First-principles data

methylated amorphous SiO2 (a model of SiOCH), with 2.8 Si-CH3 and 1.4 OH per nm², carrying the product of O-H* + Ru(dmpd)2 → O-Ru(dmpd)* + Hdmpd, reaction Ru(dmpd)* + H2 → RuH* + Hdmpd, 1.45 nm² cell / r²SCAN+rVV10 (remark: not checked against measurements; a spin crossing wasn't calculated; one patch of a glass that a learned potential made; the precursor's own reaction is doubtful; the slab may have a lower form) / reaction barrier from the adsorbed state 0.27 eV / apparent barrier (transition state vs. separated reactants) -0.27 eV
amorphous HfO2 with 6.7 OH/nm², reaction [C6H6N]* + Hf(NO3)4 → NO3* + [C6H6N]Hf(NO3)3 at a full inhibitor layer of aniline (bound by aniline + OH* → C6H6N* + H2O; 4.2 per nm²), less one molecule per cell,, in-plane cell area 1.19 nm² / optB88-vdW//r²SCAN+rVV10 (remark: not checked against measurements; in the adsorbed product the ligand only bridges to the surface; one patch of a glass that a learned potential made) / E(adsorbed products) − E(separated reactants) -0.80 eV
TiN(111) covered by a complete O layer continuing the N sublattice, with H on one third of the O atoms, reaction Mo(C6H6)2 → Mo(C6H6)* + C6H6, in-plane cell area 0.93 nm² / optB88-vdW//r²SCAN+rVV10 (remark: r2SCAN+rVV10 missed its lab check on barriers; a lower path may exist; a structure isn't fully relaxed) / reaction barrier from the adsorbed state 1.67 eV / apparent barrier (transition state vs. separated reactants) 0.56 eV
amorphous Al2O3 with 7.2 OH/nm², MoO2Cl2 adsorbed on a full inhibitor layer of pinacolborane (bound by HBpin + H* → BC6H12O2* + H2; 2.7 per nm²), less one molecule per cell,, in-plane cell area 1.11 nm² / transition-state theory on HSE06-D3(BJ)//r²SCAN+rVV10 (remark: not checked against measurements; one patch of a glass that a learned potential made; the slab has a lower form; with estimated vibrations) / Arrhenius parameter E_a of molecular desorption at 400 °C 1.62 eV / base-10 logarithm of the rate constant for desorption of the intact molecule in s⁻¹ at 250 °C 2.7 / base-10 logarithm of the rate constant for desorption of the intact molecule in s⁻¹ at 400 °C 6.2 / base-10 logarithm of the rate constant for desorption of the intact molecule in s⁻¹ at 550 °C 8.4